DFT results

Q: What does TPSS give for Sr2NbTiO6 (P4/mmm, #123)?
A: The near-Fermi-level density of states (DOS, window half-width ≈ 0.2 eV) is 0.213 states/eV per atom.

Task: estimate the WC result for TaNbC2 (P4/mmm, #123).
Answer: near-Fermi-level density of states (DOS, window half-width ≈ 0.2 eV) 0.340 states/eV per atom and average Fermi velocity 8.559 10⁵ m/s

Task: estimate the r2SCAN result for Ni4InGaAl2 (Pmmm).
Answer: near-Fermi-level density of states (DOS, window half-width ≈ 0.2 eV) 0.413 states/eV per atom

Q: What does PBE give for a sheet of Hf2SSe2Te (ε_biax = -0.8% in plane) (remark: doubtful)?
A: The near-Fermi-level density of states (DOS, window half-width ≈ 0.2 eV) is 0.125 states/eV per atom.